DFT results

(11-20)-oriented NdOs3IrSb12 surface (space group No. 148) by r2SCAN (remark: may be polar) -> surface energy 1.2 J/m2
(100)-oriented RuSeS surface (space group No. 198) by r2SCAN -> surface energy 1.1 J/m2
(11-20)-oriented ZnP2N4 surface (space group No. 148) by r2SCAN -> surface energy 1.9 J/m2
(31-1)-oriented Ba3CaMg5Bi6 surface (space group No. 8) by r2SCAN -> surface energy 0.4 J/m2
(100)-oriented Cu2ZnTiTe4 surface (space group No. 111) by r2SCAN (remark: may be polar) -> surface energy 0.5 J/m2
(111)-oriented Ta13Nb2 surface (space group No. 136) by PBEsol -> surface energy 2.8 J/m2
YHfTaB6 (space group P6mm), (10-12) surface by r2SCAN -> surface energy 3.0 J/m2
(032)-oriented K5O surface (space group No. 59) by r2SCAN (remark: perhaps lowered by a distortion) -> surface energy 0.1 J/m2
(10-11)-oriented Zn3InAlO6 surface (space group No. 160) by r2SCAN -> surface energy 1.1 J/m2
(11-28)-oriented ordered W0.5Mo0.5Te2 surface (space group No. 187) by r²SCAN+rVV10 (remark: perhaps lowered by a distortion) -> surface energy 0.8 J/m2
(100)-oriented Zr2OsPtSb2 surface (space group No. 11) by r2SCAN -> surface energy 1.1 J/m2
(01-18)-oriented ordered Hf0.5Zr0.5 surface (space group No. 166) by r²SCAN+D4 -> surface energy 1.7 J/m2
HfTi2O6 (space group Pbcn), (111) surface by r2SCAN -> surface energy 1.2 J/m2
(0001)-oriented Au3AsS3 surface (space group No. 161) by r²SCAN+rVV10 -> surface energy 0.5 J/m2
(10-1)-oriented Ga3OBr5 surface (space group No. 2) by r²SCAN+rVV10 -> surface energy 0.2 J/m2
MgNbB4 (space group Pmmm), (001) surface by r2SCAN -> surface energy 3.1 J/m2
(111)-oriented Lu5Zr3Co16 surface (space group No. 215) by r2SCAN -> surface energy 2.1 J/m2
(0001)-oriented HfGeSe3 surface (space group No. 160) by r²SCAN+rVV10 -> surface energy 0.2 J/m2
(001)-oriented Pt5AgP surface (space group No. 123) by r²SCAN+rVV10 -> surface energy 1.6 J/m2
(2-1-14)-oriented CuGaSiP2S surface (space group No. 144) by r²SCAN+rVV10 -> surface energy 1.0 J/m2
(110)-oriented ScZr2N3 surface (space group No. 139) by r2SCAN -> surface energy 1.6 J/m2
(010)-oriented Li2In4AlAs3Se4 surface (space group No. 5) by r²SCAN+rVV10 -> surface energy 0.5 J/m2
(110)-oriented Cs2AlRe(CN)6 surface (space group No. 225) by r²SCAN+rVV10 -> surface energy 1.0 J/m2
(11-20)-oriented CaGa2N2 surface (space group No. 187) by r2SCAN -> surface energy 1.4 J/m2
(103)-oriented Li2Ca4SbAsO2 surface (space group No. 123) by r²SCAN+rVV10 -> surface energy 1.2 J/m2
(001)-oriented Ge24Se5 surface (space group No. 44) by r2SCAN -> surface energy 0.3 J/m2
KZnAs (space group P-6m2), (0001) surface by r²SCAN+rVV10 (remark: may be polar) -> surface energy 0.9 J/m2
TaZn3 (space group Pm-3m), (110) surface by r2SCAN -> surface energy 2.2 J/m2
(10-13)-oriented ZnGaON surface (space group No. 156) by r2SCAN (remark: may be polar) -> surface energy 2.0 J/m2
(10-12)-oriented BaLaY3Si3O13 surface (space group No. 173) by r2SCAN -> surface energy 0.9 J/m2
(110)-oriented Rb2BaHf4Ge3O16 surface (space group No. 8) by r2SCAN -> surface energy 0.6 J/m2
MnFe3Ga (space group P21/m), (012) surface by r2SCAN -> surface energy 2.1 J/m2